DFT results

formula, space group, system, functional, remark, E_vac − E_VBM [eV], experiment
orthorhombic Cs2LiSb, "Cmcm, orthorhombic", "(010)-oriented surface, t_film = 21.8 Å", DFT-r2SCAN, -, 2.45, -
tetragonal PbClI, "P4/nmm, tetragonal", "(100)-oriented surface, t_film = 9.5 Å", mBEEF, -, 7.03, -
monoclinic CoAsO4, "C2/m, monoclinic", "2D slab, 4 monolayers", rVV10, -, 7.36, -
tetragonal LaZnPO, "P4/nmm, tetragonal", "(100)-oriented surface, t_film = 10.0 Å", DFT-HSE06, -, 4.17, -
Pb2O3, R-3, "(11-20) surface, 5.8 Å film", DFT (LDA), -, 5.98, -
orthorhombic HPN2, "P2_12_12_1, orthorhombic", "(100)-oriented surface, t_film = 7.0 Å", DFT (LDA), -, 6.02, -
orthorhombic CsCNSe, "Pnma, orthorhombic", "(100)-oriented surface, t_film = 12.1 Å", HSEsol, -, 6.02, -
trigonal BiSF, "P3m1, trigonal", "2D slab, 2 monolayers", r2SCAN+D3(BJ), doubtful, 7.26, -
ZnMoN2, P63/mmc, "(11-20) surface, 7.2 Å film", DFT-r2SCAN, -, 3.97, -
hexagonal SrHOI, "P6_3mc, hexagonal", "(11-20)-oriented surface, t_film = 4.2 Å", HISS, -, 7.18, -
orthorhombic CuAsSe, "Pnma, orthorhombic", "(100)-oriented surface, t_film = 11.6 Å", DFT-HSE06, -, 4.75, -
trigonal Na6OTe2, "P-3m1, trigonal", "(10-10)-oriented surface, t_film = 17.6 Å", DFT-r2SCAN, -, 4.65, -
tetragonal AgIn2AsSe2, "I-4m2, tetragonal", "(100)-oriented surface, t_film = 4.3 Å", DFT-r2SCAN, -, 4.76, -
orthorhombic Sn2Se3, "Pnma, orthorhombic", "(010)-oriented surface, t_film = 6.0 Å", DFT-PBEsol, "doubtful: the cells may differ in a second way, such as a distortion that only some of them made, so their differences needn't come from the stated change", 5.56, -
Gd2O3, -, "(0001) surface slab, ~12 Å thick, outermost O replaced by Se", HSEsol, -, 7.04, -
Mg2CdZnSe4, P3m1, "(11-20) surface, 6.3 Å film", DFT-HSE06, -, 6.47, -
MoSi2O6, C2/c, "(001) surface, 9.7 Å film", DFT-PBEsol, -, 6.96, -
Rb2NiH4, -, "(100) film, about 9 Å thick (on the ordered crystal's own axes), with F for the outermost H", DFT-PBEsol, -, 4.07, -
orthorhombic ZnSe, "Pmmn, orthorhombic", "(010)-oriented surface, t_film = 6.1 Å", DFT-r2SCAN, -, 5.98, ZnSe (F-43m): ionisation energy 6.82 eV (vacuum-cleaved surface)
BaPdTe, -, "(110) surface slab, about 11 Å thick, orientation given in the ordered crystal's axes, with calcium in place of the outermost barium", DFT-PBEsol, -, 4.08, -
AcLaS4, Cm, "(010) surface, 10.3 Å film", v2-sregTM, -, 4.83, -
CdMn2Br6, -, "S substituting for Br in a sheet, 1 in 24", DFT-PBEsol, -, 5.57, -
monoclinic Ga2Al2NP3, "Cm, monoclinic", "(010)-oriented surface, t_film = 7.3 Å", DFT (LDA), -, 5.67, -
rhombohedral SrGe2, "R-3m, rhombohedral", "(11-20)-oriented surface, t_film = 8.2 Å", DFT-HSE06, -, 3.25, -